DFT results

AuBaSbSe$_3$ (#11) | rMS-RPBEl | density of states within about 0.4 eV of the Fermi energy: 0.108 states/eV per atom
ZrPbO4 (I41md) | r²SCAN+rVV10 | electron effective mass m*: 0.29 mₑ
Cu$_2$YLaO$_4$ (#164), (11$\bar{2}$0)-oriented surface, 5.5 Å thick | r2SCAN meta-GGA | electron affinity (EA): 1.5 eV
HgCd$_4$SeTe$_4$ (#8), Ga$_{\mathrm{Cd}}$ defect (site 4 of 4), site fraction 1/12 | HSE06 hybrid DFT (remark: doubtful: it includes the strain energy of another functional's geometry) | ΔE$_{sub}$: 1.2 eV
Bi$_3$SbW$_2$O$_{12}$ (#8) | DFT (PBEsol) (remark: doubtful) | electron effective mass m*: 1.84 mₑ
FeCo (#221), (110)-oriented surface, 5.9 Å thick | HSE12s | work function Φ: 4.8 eV
B$_5$PAs$_2$Sb$_2$ (#44) | DFT (PBEsol) (remark: without LO-TO splitting) | highest-frequency Γ mode without LO–TO splitting: 707 1/cm
WBe$_{12}$ (#139) | DFT (PBEsol) | density of states within about 0.4 eV of the Fermi energy: 0.147 states/eV per atom
SrAgTaS4 (P21/m), (001) surface, 7.7 Å film | DFT (PBEsol) | ionization energy: 5.8 eV
AlInPSb (#156), (11$\bar{2}$0)-oriented surface, 6.4 Å thick | PET-MAD-S 1.6 (machine-learned potential) | surface energy: 0.6 J/m²
Al$_4$Fe$_5$Si (#123) | r2SCAN meta-GGA (remark: doubtful: it relaxed to a cell whose proportions differ from the given one's by over 8%) | density of states within about 0.2 eV of the Fermi energy: 0.560 states/eV per atom | spin polarization near the Fermi level: -17.99 % | modulus of rigidity (Hill average): 97.51 GPa | polycrystalline Young's modulus (Hill): 221.6 GPa | elastic stiffness c11: 250.7 GPa | elastic stiffness c12: 50.12 GPa
TiHfTe$_3$ (#11) | r2SCAN meta-GGA | formation energy: -0.9 eV/atom